DFT results

| crystal | space group | case | theory | remark | top zone-centre optical mode [cm^-1] | measured |
|---|---|---|---|---|---|---|
| cubic Rb3RhH6 | #225 | ε_[110] = -1.6%, uniaxial | r²SCAN | without LO-TO splitting | 1942 | - |
| tetragonal LaIrP | #109 | - | r²SCAN | without LO-TO splitting | 332 | - |
| ScTiP2 | I41/amd | - | GGA-PBEsol | without LO-TO splitting | 408 | - |
| rhombohedral YSc2AlN4 | #166 | biaxially strained by -0.8% in the (10-10) plane | HSE | without LO-TO splitting | 711 | - |
| monoclinic CdZn3W4O16 | #3 | - | PET-OMAD-S+D3(BJ) (machine-learned potential) | without LO-TO splitting | 885 | - |
| GaAl3Sb3As | Pmm2 | - | PBE0-1/3 | without LO-TO splitting | 358 | - |
| orthorhombic ZrRuCuZn | #47 | - | SevenNet-l3i5 (machine-learned potential) | doubtful: it relaxed to a cell whose proportions differ from the given one's by over 8%; without LO-TO splitting | 204 | - |
| hexagonal Ca2NI | #194 | biaxially strained by +2% in the (10-10) plane | GGA-PBEsol | without LO-TO splitting | 456 | - |
| orthorhombic TaRuIrAl | #47 | - | vdW-DF-cx | without LO-TO splitting | 327 | - |
| tetragonal Cu2Rh3Al5 | #123 | - | MACE-MPA-0 (machine-learned potential) | without LO-TO splitting | 336 | - |
| MgZrCuAg | F-43m | - | r²SCAN | without LO-TO splitting | 253 | - |
| Ca2SnGeSe4 | P2/m | -2.25% biaxial strain in the (001) plane | MACE-MPA-0 (machine-learned potential) | without LO-TO splitting | 205 | - |
| tetragonal MoRu2Si | #123 | - | DFT-LDA | without LO-TO splitting | 361 | - |
| cubic In4PBi3 | #215 | - | optB88-vdW | without LO-TO splitting | 243 | - |
| Zn2Cd4SeTe5 | P3m1 | +1.5% biaxial strain in the (0001) plane | r²SCAN | without LO-TO splitting | 214 | - |
| ZnNS3 | C2/m | - | rVV10 | without LO-TO splitting | 715 | - |
| Ag2SnGeBr6 | R3 | -3% uniaxial strain along [0001] | HSE | without LO-TO splitting | 208 | - |
| AgTaO3 | C2/m | - | r²SCAN | without LO-TO splitting | 927 | - |
| cubic Mn2OsSn | #216 | - | PET-OMat-S (machine-learned potential) | without LO-TO splitting | 224 | - |
| orthorhombic RuPtO4 | #65 | P = 2 GPa | GGA-PBEsol | without LO-TO splitting | 735 | - |
| trigonal TiWVC3 | #156 | biaxially strained by +1% in the (10-10) plane | HSE12s | without LO-TO splitting | 706 | - |
| tetragonal Rb2SO2F4 | #139 | - | GGA-PBEsol | without LO-TO splitting | 1143 | - |
| monoclinic NaLiHg2I6 | #8 | - | GGA-PBEsol | without LO-TO splitting | 216 | - |
| rhombohedral Mg2SSe | #166 | biaxially strained by +0.5% in the (0001) plane | r²SCAN | without LO-TO splitting | 348 | - |
| rhombohedral Hg4ZnSe2Te3 | #160 | biaxially strained by -3% in the (11-20) plane | GAM | without LO-TO splitting | 168 | - |
| trigonal Al3PAsSb | #156 | - | GGA-PBEsol | without LO-TO splitting | 415 | - |
| rhombohedral tin antimonide | #160 | lattice parameters set to BiSb values | r²SCAN | without LO-TO splitting | 118 | - |
| Tl2HgSiSe4 | I-42m | +3% biaxial strain in the (100) plane | PET-OMat-S (machine-learned potential) | without LO-TO splitting | 379 | - |
| beta-beryllium oxide | - | ε_[110] = +1%, uniaxial | GGA-PBEsol | without LO-TO splitting | 966 | unstrained BeO (bromellite, P63mc): highest zone-centre phonon = 1097 cm⁻¹ (Raman) |
| tetragonal Sr2CuO2F2 | #139 | - | HSE | without LO-TO splitting | 610 | - |
| Zr4CN | Cmmm | +1% biaxial strain in the (010) plane | HSEsol | without LO-TO splitting | 621 | - |
| InAl4N2P3 | R3m | +3% biaxial strain in the (10-10) plane | GGA-PBEsol | without LO-TO splitting | 662 | - |